DFT results

Calculations on ZrSSe (space group P3m1) with PBE+D3(BJ) (remark: doubtful) yield a static relative permittivity of 43.6.